First-principles data

vdW-DF3-opt2 run on PdZrSi in P-62m (remark: doubtful: it includes the strain energy of another functional's geometry) finished: E_f = -1.0 eV/atom
PET-MAD-S 1.6 (machine-learned potential) run on AuRb2H in R-3m finished: softest optical mode frequency at q = 0 (negative if unstable) = 58.83 cm⁻¹